Q: What does r2SCAN give for Sr₂ZnS₃ in Pnma, no. 62 (T/K = 300)?
A: The lattice thermal conductivity is 2.0 W/(m K), the isotopically pure lattice thermal conductivity is 2.1 W/(m K), the lattice thermal conductivity in 100 nm grains is 1.6 W/(m K), the lattice thermal diffusivity is 1.2 mm²/s, the isochoric heat capacity is 1.64 MJ/(m³ K) and the heat capacity weighted anharmonic linewidth percent of frequency is 2.0.

Q: What does r2SCAN+U give for angelellite (Fe₄O₃(AsO₄)₂) (T/K = 600)?
A: The lattice thermal conductivity (a) is 3.5 W/(m K), the lattice thermal conductivity (b) is 3.7 W/(m K) and the lattice thermal conductivity (c) is 2.8 W/(m K).

Task: estimate the r2SCAN+U result for CrV₂MoO₆ in R3, no. 146 (T/K = 600).
Answer: lattice thermal conductivity 8.4 W/(m K), isotopically pure lattice thermal conductivity 8.5 W/(m K), lattice thermal conductivity in 100 nm grains 6.0 W/(m K), lattice thermal diffusivity 2.3 mm²/s, isochoric heat capacity 3.65 MJ/(m³ K) and heat capacity weighted anharmonic linewidth percent of frequency 2.1

Task: estimate the r2SCAN+U result for Mo(PO₄)F in C2/m, no. 12 (T/K = 300).
Answer: lattice thermal conductivity (a) 4.1 W/(m K), lattice thermal conductivity (b) 6.7 W/(m K) and lattice thermal conductivity (c) 3.7 W/(m K)

Task: estimate the r2SCAN result for Pd₂ZrO₆ in P3̄1m, no. 162 (T/K = 600).
Answer: lattice thermal conductivity (a) 12 W/(m K), lattice thermal conductivity (b) 12 W/(m K) and lattice thermal conductivity (c) 8.1 W/(m K)

Q: What does r2SCAN give for InO (indium monoxide) in I4/mmm, no. 139 (T/K = 600)?
A: The lattice thermal conductivity is 10 W/(m K), the isotopically pure lattice thermal conductivity is 10 W/(m K), the lattice thermal conductivity in 100 nm grains is 6.6 W/(m K), the lattice thermal diffusivity is 4.8 mm²/s, the isochoric heat capacity is 2.17 MJ/(m³ K) and the heat capacity weighted anharmonic linewidth percent of frequency is 4.2.

Q: What does r2SCAN give for Ba₄Hf₃TiO₁₂ in Amm2, no. 38 (T/K = 300)?
A: The lattice thermal conductivity is 5.6 W/(m K), the isotopically pure lattice thermal conductivity is 5.6 W/(m K), the lattice thermal conductivity in 100 nm grains is 4.4 W/(m K), the lattice thermal diffusivity is 2.3 mm²/s, the isochoric heat capacity is 2.40 MJ/(m³ K) and the heat capacity weighted anharmonic linewidth percent of frequency is 2.0.

Q: What does r2SCAN+U+rVV10 give for CsNiI3 in P63/mmc (at 300 K)?
A: The lattice thermal conductivity is 0.61 W/(m K), the isotopically pure lattice thermal conductivity is 0.61 W/(m K), the lattice thermal conductivity in 100 nm grains is 0.55 W/(m K), the lattice thermal diffusivity is 0.55 mm²/s, the isochoric heat capacity is 1.10 MJ/(m³ K) and the heat capacity weighted anharmonic linewidth percent of frequency is 5.3.

Q: What does r2SCAN give for Ce₃ZnAlS₇ in P6₃, no. 173 (T/K = 300)?
A: The lattice thermal conductivity (a) is 1.4 W/(m K), the lattice thermal conductivity (b) is 1.4 W/(m K) and the lattice thermal conductivity (c) is 2.0 W/(m K).

Task: estimate the r2SCAN+rVV10 result for YAlSe3 in Cmc21 (at 600 K).
Answer: lattice thermal conductivity 1.8 W/(m K), isotopically pure lattice thermal conductivity 1.9 W/(m K), lattice thermal conductivity in 100 nm grains 1.4 W/(m K), lattice thermal diffusivity 1.2 mm²/s, isochoric heat capacity 1.48 MJ/(m³ K) and heat capacity weighted anharmonic linewidth percent of frequency 3.4

Q: What does r2SCAN give for Be2Sn2As3P in C2 (at 600 K)?
A: The lattice thermal conductivity (a) is 10 W/(m K), the lattice thermal conductivity (b) is 11 W/(m K) and the lattice thermal conductivity (c) is 11 W/(m K).

Q: What does r2SCAN+rVV10 give for In₄GeSb₂Te in I4̄2m, no. 121 (T/K = 600)?
A: The lattice thermal conductivity (a) is 2.7 W/(m K), the lattice thermal conductivity (b) is 2.7 W/(m K) and the lattice thermal conductivity (c) is 2.5 W/(m K).